Calculated properties

bixbyite In2O3 [Ia-3], interstitial F next to interstitial H, charge +1, spin 1/2, about C1 symmetry, nucleus: In with 5 O at 2.10 to 2.21 Å and 1 F at 2.14 Å, 4.38 Å from the atom with the most spin by DFT-HSE06 (remark: the defect's images may have set the spin's place; the isotropic part lacks core polarization) => Fermi contact hyperfine parameter a of ¹¹⁵In -144 MHz, anisotropic ¹¹⁵In hyperfine interaction constant b (A∥ = a + 2b) 4.98 MHz
IGZO (InGaZnO₄) [P2/m, No. 10], Zn-on-Ga antisite next to a Zn-on-Ga antisite, Ga and Zn ordered in rows, charge +1, spin 3/2, about Cs symmetry, nucleus: In with 6 O at 2.15 to 2.23 Å, 6.59 Å from the atom with the most spin by PBEsol on HSE06 geometries (remark: a mean over unlike nuclei or directions; the isotropic part lacks core polarization) => Fermi contact hyperfine parameter a of ¹¹⁵In -18.1 MHz, anisotropic ¹¹⁵In hyperfine interaction constant b (A∥ = a + 2b) 0.28 MHz